Q: What does r²SCAN give for ordered Mg₀.₄Cd₀.₆Te (I4̄m2) (uniaxial [100] strain of +2.4%, laterally clamped)?
A: The strain energy is 3.781 meV per atom and the tension-positive uniaxial stress is 1.429 GPa.

Q: What does r²SCAN give for Mg7S2Se3Te2 (R3m) (-1% biaxial strain in the (0001) plane)?
A: The strain energy is 1.514 meV per atom and the mean in-plane stress (negative in compression) is -0.902 GPa.

Q: What does PBEsol+U give for CdZn3Te4 (P-4m2) (+1.6% biaxial strain in the (001) plane)?
A: The strain energy is 2.414 meV per atom and the mean in-plane stress (negative in compression) is 0.877 GPa.

Task: estimate the PET-OMAD-S (machine-learned potential) result for InGa₃P₂Sb₂ (R3m) (sheared by +1.5% between the [112̄0] and [11̄00] axes).
Answer: strain energy 0.496 meV per atom and τ_shear 0.397 GPa

Q: What does r²SCAN give for Cs2ThBr5I (I4mm) (+1.6% uniaxial strain along [100], other dimensions held)?
A: The strain energy is 0.530 meV per atom and the tension-positive uniaxial stress is 0.242 GPa.

Q: What does GGA-PBEsol give for Ag₆AsPS₈ (Pm) (uniaxial [100] strain of -2.4%, laterally clamped)?
A: The strain energy is 2.564 meV per atom and the tension-positive uniaxial stress is -1.144 GPa.

Q: What does GGA-PBEsol give for K₃Sc₃Se₂STe₃ (Cm) (under uniaxial strain of +0.8% in the [100] direction)?
A: The strain energy is 0.327 meV per atom and the tension-positive uniaxial stress is 0.475 GPa.

Task: estimate the PET-MAD-S 1.6 (machine-learned potential) result for MgAg₂SiSe₄ (I4̄2m) (uniaxial [001] strain of +3%, laterally clamped).
Answer: strain energy 4.926 meV per atom and tension-positive uniaxial stress 2.050 GPa

Q: What does GGA-PBEsol give for ordered Cs₀.₅Li₀.₅I (P4/nmm) (under uniaxial strain of -3% in the [001] direction)?
A: The strain energy is 2.965 meV per atom and the tension-positive uniaxial stress is -0.832 GPa.

Q: What does LDA give for MgZnO2 (Pmn21) (+1.6% biaxial strain in the (001) plane, other dimensions held)?
A: The strain energy is 5.351 meV per atom and the mean in-plane stress (negative in compression) is 4.665 GPa.

Task: estimate the PET-OMat-S+D3(BJ) (machine-learned potential) result for LaYCu2S4 (P-3m1) (-0.75% biaxial strain in the (11-20) plane).
Answer: strain energy 1.022 meV per atom and mean in-plane stress (negative in compression) -0.805 GPa

Q: What does LDA give for MgPb₅SSe₅ (P2/m) ((001)-plane biaxial strain: +1.5%)?
A: The strain energy is 2.991 meV per atom and the mean in-plane stress (negative in compression) is 1.226 GPa.

Q: What does rVV10 give for LaBrI2 (Cmcm) (-1.5% biaxial strain in the (010) plane)?
A: The strain energy is 3.538 meV per atom and the mean in-plane stress (negative in compression) is -1.035 GPa.

Q: What does r2SCAN+rVV10 give for Zn₅S₂SeTe₂ (Cm) ((001)-plane biaxial strain: +1%)?
A: The strain energy is 1.432 meV per atom and the mean in-plane stress (negative in compression) is 0.976 GPa.

Q: What does BEEF-vdW give for ordered Si₀.₅Ge₀.₅ (P3̄m1) (+1.5% biaxial (0001) strain at constant perpendicular cell length)?
A: The strain energy is 5.417 meV per atom and the mean in-plane stress (negative in compression) is 2.639 GPa.

Task: estimate the r²SCAN result for CdLa₃O (Pm3̄m) (under uniaxial strain of +2% in the [110] direction).
Answer: strain energy 2.992 meV per atom and tension-positive uniaxial stress 1.799 GPa

Q: What does GFN1-xTB (tight binding) give for ordered Sn₀.₁Ge₀.₃Si₀.₆ (R3m) ((0001)-plane biaxial strain: -1.2%)?
A: The strain energy is 3.044 meV per atom and the mean in-plane stress (negative in compression) is -1.705 GPa.

Q: What does GGA-PBEsol give for Cs2HgGeSe4 (I-42m) (-1.2% uniaxial strain along [110])?
A: The strain energy is 0.207 meV per atom and the tension-positive uniaxial stress is -0.174 GPa.

Task: estimate the SevenNet-l3i5 (machine-learned potential) result for Rb₂PdF₅ (P4/mmm) ((100)-plane biaxial strain: +1.2%).
Answer: strain energy 0.994 meV per atom and mean in-plane stress (negative in compression) 0.623 GPa

Q: What does optPBE-vdW give for orthorhombic perovskite BaTiO₃ (sheared by +3% between the [010] and [001] axes)?
A: The strain energy is 0.667 meV per atom and the τ_shear is 0.526 GPa.

Q: What does GGA-PBEsol give for Ruddlesden-Popper Sr2TiO4 (I4/mmm) (+1% biaxial strain in the (110) plane)?
A: The strain energy is 2.056 meV per atom and the mean in-plane stress (negative in compression) is 2.635 GPa.

Q: What does r²SCAN give for BeO (F-43m) (+3% biaxial strain in the (001) plane)?
A: The strain energy is 13.04 meV per atom and the mean in-plane stress (negative in compression) is 10.07 GPa.

Q: What does GGA-PBEsol give for cadmoselite (CdSe) ((101̄0)-plane biaxial strain: -1%)?
A: The strain energy is 1.211 meV per atom and the mean in-plane stress (negative in compression) is -0.687 GPa.

Task: estimate the PET-OMAD-S+D3(BJ) (machine-learned potential) result for Ga₃TeSe₂ (Cm) (+1% biaxial (001) strain at constant perpendicular cell length).
Answer: strain energy 1.285 meV per atom and mean in-plane stress (negative in compression) 0.801 GPa

Task: estimate the LDA result for GaAlSSe₂ (Cc) ((001)-plane biaxial strain: -4.5%).
Answer: strain energy 34.00 meV per atom and mean in-plane stress (negative in compression) -5.953 GPa

Task: estimate the HSE result for IrIn₆ (P4/mmm) ((110)-plane biaxial strain: +1.5%).
Answer: strain energy 2.625 meV per atom and mean in-plane stress (negative in compression) 0.942 GPa

Task: estimate the r²SCAN result for HfSn₂PtS₈ (C2/m) ((100)-plane biaxial strain: +3%).
Answer: strain energy 8.558 meV per atom and mean in-plane stress (negative in compression) 1.899 GPa

Q: What does r²SCAN give for wolframite-type GaTaO4 (P2/c) (+1% uniaxial strain along [100], other dimensions held)?
A: The strain energy is 1.097 meV per atom and the tension-positive uniaxial stress is 3.299 GPa.

Q: What does r²SCAN give for In₃GaP₂Sb₂ (C2) ((100)-plane biaxial strain: +1%)?
A: The strain energy is 1.455 meV per atom and the mean in-plane stress (negative in compression) is 0.808 GPa.

Task: estimate the GGA-PBEsol result for Pb2Sb2O4BrCl (Amm2) (+0.8% uniaxial strain along [001]).
Answer: strain energy 0.163 meV per atom and tension-positive uniaxial stress 0.343 GPa

Task: estimate the r²SCAN result for Zn₂PN₃ (Cmc2₁) ((010)-plane biaxial strain: -2%).
Answer: strain energy 9.859 meV per atom and mean in-plane stress (negative in compression) -7.657 GPa

Task: estimate the r²SCAN result for CsCu₂BiCl₆ (R3̄) (under uniaxial strain of -2% in the [0001] direction).
Answer: strain energy 0.242 meV per atom and tension-positive uniaxial stress -0.101 GPa